Simulation summary

tetragonal HfBa$_4$Ge$_3$O$_{12}$ (P4/mmm) by GGA-PBEsol (remark: doubtful) → static permittivity 33.4
orthorhombic CuCsSe (Cmcm) by r²SCAN → calculated smallest direct gap 1.819 eV
TiIrSi (P-62m) by r²SCAN → density of states within about 0.2 eV of the Fermi level 0.572 states/eV per atom
monoclinic NiAl$_2$Cu$_3$O$_6$ (C2/m) by GGA-PBEsol (remark: doubtful: it relaxed to a cell whose proportions differ from the given one's by over 8%) → bulk modulus 180 GPa
L21 Co$_2$MnGe, +1.6% uniaxial strain along [111] by LAK → density of states within about 0.2 eV of the Fermi level 0.374 states/eV per atom, mean Fermi velocity 5.125 10⁵ m/s, spin polarisation near the Fermi level 35.07 %, largest spin moment on one atom 3.312 μB [expt.: unstrained Co2MnGe (L21, Fm-3m): ordered moment = 3.6 μB (for Mn)]
CaCoRuGe2 (I-4m2) by GGA-PBEsol → calculated band gap 0.00 eV
tetragonal AgPtNaGe$_2$ (I-4m2) by PBEsol+U → volume 19.3 Å³ per atom
monoclinic ordered BBr$_{0.5}$I$_{2.5}$ (Pm) by r²SCAN+rVV10 → calculated band gap 3.01 eV
Ba2ZnSn (Fm-3m) by PBEsol+D3(BJ) → lowest optical phonon at the zone centre (negative if imaginary) 81.09 cm⁻¹
orthorhombic Rb$_4$I$_3$BrF$_4$ (Amm2), +1.5% uniaxial strain along [001] by r²SCAN → energy relative to the unstrained cell 0.981 meV/atom, uniaxial stress, positive in tension 0.691 GPa
AgCd2InS4 (I-42m), -4.5% biaxial strain in the (001) plane, other dimensions held by HLE16 → mean electronic relative permittivity 4.582, long-wavelength refractive index (mean over directions) 2.140
tetragonal Lu$_2$Ba$_2$O$_5$ (P4/mmm), at 4 GPa by r²SCAN+SOC → calculated smallest direct gap 2.494 eV
RbInSe (P21/m) by Hartree-Fock → volume 36.8 Å³ per atom
monoclinic CuW$_2$Ta$_2$ (C2/m) by EAM (force field) → lowest optical phonon at the zone centre (negative if imaginary) 82.35 cm⁻¹
rhombohedral Al$_2$In$_3$N$_4$As (R3m), -3% biaxial strain in the (10-10) plane, other dimensions held by GGA-PBEsol (remark: without LO-TO splitting) → top optical phonon 767 cm⁻¹
monoclinic MoGeO$_2$ (C2/m), on the lattice of MoSnO2 by r²SCAN+rVV10 → density of states within about 0.4 eV of the Fermi level 0.466 states/eV per atom, highest zone-centre vibration of the computed cell 450.9 cm⁻¹, largest spin moment on one atom 1.661 μB